the gas-phase reaction CI3 → CI2 + I; PBE0-D3(BJ); C-I internuclear distance to the outgoing ligand in the undissociated reactant: 2.058 Å; Σ(Wiberg-Mayer bond orders) to the leaving ligand: 1.11; relaxed force constant of the breaking bond: 228 N/m; net Bader charge on the leaving group in the reactant: 0.22 e; unrelaxed electronic dissociation energy: 236 kJ/mol